rSCAN predicts that ordered Ga0.25Al0.75P0.25Sb0.5As0.25 (space group Pm, monoclinic) (remark: doubtful: it includes the strain energy of another functional's geometry) has a formation energy referenced to the Amm2 phases of GaAl3PSb3 and GaAl3PAs3 of 22.91 meV atom⁻¹.